{"compound": "NiPt2", "space_group": "P21/c", "method": "DFT (r2SCAN)", "sizes of spin moments (with spin-orbit coupling, Ni) [μB]": 1.05, "net spin moment (with spin-orbit coupling) [μB per formula unit]": 1.56}
{"compound": "Mn4Nb5P4", "space_group": "I4/m", "method": "DFT (r2SCAN)", "magnetic moment [μB/atom]": 0.0}
{"compound": "BaO3Te", "space_group": "Pnma", "method": "DFT (r2SCAN)", "nearest neighbours (Te–O) [Å]": 1.84, "nearest neighbours (Ba–O) [Å]": 2.65}
{"compound": "Cs2GeS2Te", "space_group": "C2/m", "method": "hybrid DFT (HSE06)", "computed band gap [eV]": 2.5}
{"compound": "In2Se4SrU", "space_group": "P2/m", "method": "r2SCAN+rVV10", "electron mass (at 6° from a) [m_e]": 1.8, "electron mass (along b) [m_e]": 1.8, "electron mass (at 6° from the normal to the ab plane) [m_e]": 21}
{"compound": "Bi3Sb", "space_group": "Pmm2", "method": "r2SCAN+rVV10", "width of hyperbolic range [eV]": 0.20, "mean interband ε2 from 800 to 2500 nm": 73}
{"compound": "C19H14N2", "space_group": "P-1", "method": "hybrid DFT (HSE06)", "computed band gap [eV]": 3.4}
{"compound": "AuO4Sb", "space_group": "C2/c", "method": "DFT (r2SCAN)", "shear modulus [GPa]": 23.8, "Young's modulus [GPa]": 59.8, "Poisson ratio": 0.25, "density [g/cm³]": 6.39, "hydrostatic bulk modulus [GPa]": 36.1, "universal anisotropy index": 3.8}
{"compound": "Ag3Al4", "space_group": "R-3m", "method": "DFT (r2SCAN)", "computed band gap [eV]": 0.0}
{"compound": "BaLi2MgO8P2", "space_group": "P-3", "method": "DFT (r2SCAN)", "electrons per atom (filled shells, Ba 5p)": 5.9, "band centre from the valence band top (filled shells, Ba 5p) [eV]": -9.90, "electrons per atom (filled shells, P 3p)": 1.1, "band centre from the valence band top (filled shells, P 3p) [eV]": -4.75, "electrons per atom (filled shells, O 2p)": 5.2, "band centre from the valence band top (filled shells, O 2p) [eV]": -2.42}
{"compound": "Ag8Au4Ge", "space_group": "Pm", "method": "DFT (r2SCAN)", "volume [Å³/atom]": 18}
{"compound": "Bi2MgO6Sn", "space_group": "R3", "method": "DFT (r2SCAN)", "electron density of states mass [m_e]": 1.6, "effective density of conduction states at 300 K [per cm³]": 5.3e+19, "distance to the next conduction band [eV]": 1.02, "hole mass [m_e]": 3.3, "hole density of states mass [m_e]": 8.6, "effective density of valence states at 300 K [per cm³]": 6.3e+20}